Simulation summary

According to HSE06 on r2SCAN geometries, an O atom (bonded to 1 Ga and 3 Zn at 1.86 to 2.15 Å) in amorphous In-Ga-Zn-O (In:Ga:Zn = 4:2:3) (pristine structure from quench run 4) (remark: such values missed their lab check; a learned potential made the glass; the sign means little, as η is near 1) has an oxygen-17 quadrupolar coupling C_Q of 2.20 MHz. At the HSE06 on r2SCAN geometries level, an O atom (bonded to 1 In and 2 Ga; 2.87 Å from the defect) at an O vacancy holding one H (charge +1; as H on metal; the missing O was bonded to 2 In and 1 Ga; nearest metals Ga at 1.9 Å, In at 2.1 Å, In at 2.5 Å, Ga at 3.3 Å and In at 3.7 Å) in reduced-density amorphous InGaZnO4 (ρ = 4.75 g cm⁻³) (remark: such values missed their lab check; a learned potential made the glass) shows an oxygen-17 quadrupolar coupling C_Q of 5.91 MHz.